We ran DFT (PBEsol) on cesium manganese chloride (space group R3̄m) (under uniaxial strain of -3% in the [11̄00] direction) (remark: not the ground state) and found that its largest atomic spin magnetic moment is 4.419 μ_B, its energy relative to the unstrained structure is 2.659 meV atom⁻¹ and its uniaxial stress σ (positive in tension) is -0.991 GPa.

We ran DFT (PBEsol) on a 2D sheet of CrFeBr₆ and found that its largest atomic spin magnetic moment is 3.645 μ_B.

When Ba₃Co₄Sn₄ (space group I4̄3m) is calculated with DFT (PBE), the largest atomic spin magnetic moment is 0.010 μ_B.

When La₃FePbO₈ (space group Cmcm) is calculated with PBE+U, the largest atomic spin magnetic moment is 4.170 μ_B.